{"compound": "monoclinic (P21/c) Hf0.5Zr0.5O2 with Lu on 18.8% of the cation sites and compensating vacancies on 4.69% of the O sites", "system": "stress-free, one quasi-random Hf13Zr13Lu6O61 cell", "method": "HSE06", "remark": "not checked against measurements; the monoclinic phase is strongly distorted", "shortest edge of the pseudocubic cell [Å]": 5.189, "middle edge of the pseudocubic cell [Å]": 5.193, "longest edge of the pseudocubic cell [Å]": 5.332}
{"compound": "Al/Ta co-doped orthorhombic Pbcn HfO2 with 6.25% Al and 6.25% Ta on the cation sites", "system": "zero pressure, one Hf28Al2Ta2O64 SQS", "method": "PBEsol", "remark": "not checked against measurements", "shortest edge of the pseudocubic cell [Å]": 4.870, "middle edge of the pseudocubic cell [Å]": 5.159, "longest edge of the pseudocubic cell [Å]": 5.674}
{"compound": "monoclinic P21/c HfO2 with 18.8% cation-site Yb doping and 4.69% of O sites vacant for charge compensation", "system": "zero pressure, one Hf26Yb6O61 SQS", "method": "PBEsol", "remark": "not checked against measurements", "shortest edge of the pseudocubic cell [Å]": 5.162, "middle edge of the pseudocubic cell [Å]": 5.187, "longest edge of the pseudocubic cell [Å]": 5.306}
{"compound": "monoclinic (P21/c) ZrO2 with Mg on 3.12% of the cation sites and compensating vacancies on 1.56% of the O sites", "system": "clamped to the polar phase's (001) plane at -3% biaxial strain, in its own lowest orientation, one quasi-random Zr31MgO63 cell", "method": "PBEsol", "remark": "not checked against measurements", "shortest edge of the pseudocubic cell [Å]": 4.897, "middle edge of the pseudocubic cell [Å]": 5.090, "longest edge of the pseudocubic cell [Å]": 5.424}
{"compound": "antipolar orthorhombic ZrO2 (Pbca) with 12.5 cat.% Gd, 6.25 cat.% Ti and charge-compensating oxygen vacancies (3.12% of O sites)", "system": "zero pressure, one Zr26Gd4Ti2O62 SQS", "method": "r2SCAN", "remark": "not checked against measurements", "shortest edge of the pseudocubic cell [Å]": 5.091, "middle edge of the pseudocubic cell [Å]": 5.151, "longest edge of the pseudocubic cell [Å]": 5.283}
{"compound": "antipolar orthorhombic (Pbca) HfO2 with Ti on 25% of the cation sites", "system": "stress-free, one quasi-random Hf24Ti8O64 cell", "method": "r2SCAN+rVV10", "remark": "not checked against measurements", "shortest edge of the pseudocubic cell [Å]": 4.914, "middle edge of the pseudocubic cell [Å]": 4.987, "longest edge of the pseudocubic cell [Å]": 5.156}
{"compound": "antipolar orthorhombic (Pbca) Hf0.25Zr0.75O2 with uncompensated vacancies on 1.56% of the O sites", "system": "stress-free, one quasi-random Zr24Hf8O63 cell", "method": "r2SCAN", "remark": "not checked against measurements", "shortest edge of the pseudocubic cell [Å]": 5.037, "middle edge of the pseudocubic cell [Å]": 5.080, "longest edge of the pseudocubic cell [Å]": 5.259}
{"compound": "Hf0.5Zr0.5O2 (T phase, P42/nmc symmetry)", "system": "epitaxially strained to the (001) plane of the polar phase at 0% biaxial strain, in its own lowest-energy orientation, single Hf16Zr16O64 SQS", "method": "LDA", "remark": "not checked against measurements", "shortest edge of the pseudocubic cell [Å]": 4.997, "middle edge of the pseudocubic cell [Å]": 5.011, "longest edge of the pseudocubic cell [Å]": 5.198}